DFT results

Compound	Space group	System	Method	Remark	Result
ZrSn3O8	Immm	-	HSE06	-	mean Zr–neighbor distance (6 nearest neighbors) 2.091 Å
orthorhombic ordered YSc1.5In0.5N3	Pmm2	neutral missing Sc atom (site 1 of 3), 24-site supercell, all Δμ = 0 relative to the elemental phases	r2SCAN	-	formation energy E_f 10.1 eV
tetragonal ordered W1.5Mo0.5CuAl5	P4/mmm	Pb incorporated on the Al sublattice (next to 6 Al, 2 Cu, 1 Mo and 3 W), 1/20 substitution	r2SCAN	-	unit cell dimension a 5.356 Å; lattice parameter c 8.255 Å; avg. dopant–NN distance (12 neighbors) 2.856 Å; relative change in mean atomic volume 2.203 %
monoclinic Ba2InTe4 (001) surface	P21/m	9.3-Å-thick slab	r2SCAN	-	⟨dNN⟩ 2.970 Å; film thickness measured between the outermost atomic centers 7.583 Å; smallest interatomic separation 2.754 Å
Ta2RuSi2	C2/m	neutral Si vacancy, 30-atom cell, from the pure elements	MACE-MPA-0 (machine-learned potential)	-	formation energy E_f 2.1 eV
monoclinic Zn3AsBr2I	Pm	neutral I on the Br site (2-fold site), 28 atoms per supercell	CAM-B3LYP	-	calculated largest eigenvalue gap in the neighborhood of the Fermi level 4.783 eV; calculated HOMO-LUMO gap 4.783 eV
Sn2Ge3C	Cm	-	r2SCAN+rVV10	-	N(E) within ~0.4 eV of EF 0.139 states/eV per atom
cubic Mg7Sb	Fm-3m	Mn incorporated on the Mg sublattice (next to 12 Mg), 1/28 substitution	HSE06	doubtful: it includes the strain energy of another functional's geometry	substitutional energy 0.2 eV